Au₆In (C2/m); DFT (r2SCAN); mean atomic volume 18.0 Å³ per atom
Ir₂RhAl₃ (Cmmm), -1% biaxial strain in the (001) plane; PBEsol+DMFT; largest screened d-shell local moment in the paramagnetic phase 0.059 μB; maximum instantaneous local moment of a d shell 1.113 μB; ratio of the quasiparticle effective mass to the band mass 1.028